First-principles data

gaseous AsCl2, name: arsenic dichloride by B2GP-PLYP-D3(BJ)//ωB97X-D3(BJ) (remark: not checked against measurements) → ionisation energy (vertical) 8.70 eV, first adiabatic ionization energy 8.60 eV, EA_vert 1.46 eV
Ru(10-11) with adsorbed cyclo-C(CHCH)CH(O)CHCHCHCH by optB88-vdW//rev-vdW-DF2 (remark: the same calculation in rev-vdW-DF2 missed its lab check) → formation energy relative to CH4(g), H2O(g) and H2(g) 6.15 eV
amorphous In-Ga-O with In:Ga = 1:1, pristine by HSE06 on r²SCAN geometries (remark: such values missed their lab check; a learned potential made the glass) → site-averaged absolute NQCC (C_Q) of O-17, mean across 4 quenched structures 4.37 MHz, ¹⁷O ⟨abs(C_Q)⟩ (min over 4 quenched cells) 4.19 MHz, largest site-averaged ¹⁷O C_Q magnitude among 4 quenched models 4.62 MHz, scatter (1σ) of the mean size of the quadrupole coupling C_Q of ¹⁷O (over 4 quenched samples) 0.18 MHz, mean size of the quadrupole coupling C_Q of ⁷¹Ga (mean over 4 quenched samples) 16.8 MHz, mean size of the quadrupole coupling C_Q of ⁷¹Ga (lowest of 4 quenched samples) 15.9 MHz
cubic yttrium oxide (Ia-3, No. 206), interstitial hydrogen (H(i)) diffusion, path: the lowest for long-range travel, charge +1 by DFT (PBEsol) (remark: not checked against measurements) → diffusion energy barrier 0.80 eV, migration volume (positive if pressure raises the barrier) 0.9 Å³, biaxial strain sensitivity of the activation energy for migration, (001) plane, tension positive, signed minimum over orientations -94 meV/%, highest slope of migration energy vs. tensile biaxial strain in the (001) plane among hop orientations 47 meV/%, smallest signed change in migration barrier per unit tensile strain over all orientations, uniaxial stress along [110] -78 meV/%, highest change in migration barrier per unit tensile strain over all orientations, uniaxial stress along [110] 24 meV/%
zirconium antimonide Zr2Sb (I4/mmm, No. 139), relaxed using the r2SCAN functional by LAK + Boltzmann transport with a constant mean free path (remark: not checked against measurements) → orbital MR (B ⊥ I, Bλ = 100 T nm, three-axis average) 2.2 %, orbital MR (B ⊥ I, Bλ = 1000 T nm, three-axis average) 59 %, three-axis-averaged longitudinal orbital magnetoresistance at Bλ = 100 T·nm 1.0 %, three-axis-averaged longitudinal orbital magnetoresistance at Bλ = 1000 T·nm 19 %
gas-phase reaction AlMe2(NMe2) → AlMe2 + NMe2 by ωB97M(2)//PBE0-D3(BJ) (remark: not checked against measurements) → BDE at 298 K 405.7 kJ/mol
tetragonal ZrO2 (P42/nmc) whose O sites are 3.12% vacant, uncompensated, coherent with the polar phase's (001) plane at 0% biaxial strain, in its own energetically preferred orientation, Zr32O62 simulation cell by r²SCAN+rVV10 → effective coordination number (ECN) of Zr 6.3, mean bond length of zirconium atoms 2.149 Å, effective coordination number (ECN) of O 3.2, mean bond length of oxygen atoms 2.148 Å
bare RuAl(110), surface Ru atom (bonded to 6 Al and 4 Ru, and to 2 C of the adsorbate; 0.2 Å above the adsorbate-free surface's top heavy atom; one of 2 alike) beside intact adsorbed CpH, coverage 1.00 per nm² by RPBE ΔSCF on r²SCAN+rVV10 geometries (remark: its lab check passed, but had no case like this) → XPS chemical shift of Ru 3d5/2 from the substrate component 0.28 eV
clean TiN(100) surface, reaction Ru(tmm)(CO)3 → Ru(tmm)(CO)2* + CO* (Ru(tmm)(CO)3 = tricarbonyl(trimethylenemethane)ruthenium) at a full inhibitor layer of methanethiol (bound by MeSH → CH3S* + ½ H2; 6.2 per nm²), less one molecule per cell,, A = 1.78 nm² per cell by rev-vdW-DF2//r²SCAN+rVV10 (remark: not checked against measurements; an unconfirmed saddle; other bonds change too) → TS energy relative to separated reactants 2.27 eV, activation energy E_a referenced to the adsorbed state 2.43 eV, change in transition-state energy on inhibition, inhibited minus uninhibited, most favourable site on each surface 2.57 eV
IrH2F + F⁺ + 2e⁻ channel in the electron ionization of gas-phase IrH2F2 by B2GP-PLYP-D3(BJ)//ωB97X-D3(BJ) (remark: not checked against measurements) → thermodynamic threshold (T = 0 K) 21.48 eV
zirconium disilicide (ZrSi2) (Cmcm, No. 63), aluminum incorporated on the silicon sublattice, Si site, Wyckoff 4c, nearest neighbor Si, d_NN = 2.60 Å by RPBE (remark: not checked against measurements) → ΔE_f relative to the most stable Al site (Zr-rich limit set by E_f = 0 for a native defect) 0.00 eV, ΔE_f relative to the most stable Al site (Si-rich limit set by E_f = 0 for a native defect) 0.20 eV, relative formation energy of Al (most stable site = 0) at chemical potentials midway between the two limits 0.00 eV
the aqueous cleavage of the Si-C bond of SiF3-CH3 (a cluster model of a low-k organosilicate) by HF, 1 further explicit water, etchant at 1 mol/L, associative path by r²SCAN-D4/SMD//B3LYP-D4 (remark: this method missed its lab check; the change with temperature is unreliable) → log10 of the pseudo-first-order Eyring rate constant per bond in s⁻¹ at 80 °C and 1 mol/L etchant -7.2
V_O defect in the interface region of Al2O3 on Ge(001), 1.4 Å into the amorphous Al2O3 from interface 1, the upper (001) face of Ge against Al2O3, at a site bonded to 1 Al + 1 Ge, Fermi level at the VBM of Ge, against O2 molecules by HSE06 hybrid DFT (remark: one site in one model; includes a wider rearrangement of the stack; not checked against measurements) → E_form(q = 0) 2.35 eV
clean IrO2(110) surface, etch step Cl2(g) → 2 Cl (each on 1 Ir) (Cl2 breaking its Cl-Cl bond), surface area of 1.20 nm² per cell by rev-vdW-DF2//r²SCAN+rVV10 (remark: not checked against measurements; its electronic state is in doubt; the saddle may be that of another motion) → E_a,rev 2.38 eV
LiF(100), reaction Li* + pyridine(g) → Li(py)* (py = pyridine) at a top Li atom (originally bonded to 5 F), 1.18 nm² cell by r²SCAN+rVV10 (remark: not checked against measurements) → reaction energy for uptake of the ligand -0.51 eV
the gas-phase reaction TaI5 + HF → TaFI4 + HI by r²SCAN-D4//PBE0-D3(BJ) → enthalpy change of the reaction at 298 K -49.5 kJ/mol